Simulation summary

| Compound | Space group | Functional | Remark | ΔV/V0 on Li insertion [%] | V_avg for Li intercalation [V] | Mean binding energy of lithium atoms occupying interstitial voids [eV/atom] | Incorporated Li content x (atoms/f.u.) | E_hull of the Li-filled phase (that phase excluded from the hull) [meV per atom] |
|---|---|---|---|---|---|---|---|---|
| rhombohedral manganese fluorotitanate | R3̄ | r²SCAN+U | - | -0.4 | 2.47 | 2.47 | 1 | 31 |
| tetragonal samarium chromate(V) | I4₁/amd | r²SCAN+U | 4f levels left out | 5.8 | 2.49 | 2.49 | 1 | 92 |
| rhombohedral BaNi₄O₈ | R3̄m | r²SCAN+U | - | -7.2 | 2.83 | 2.83 | 2 | 135 |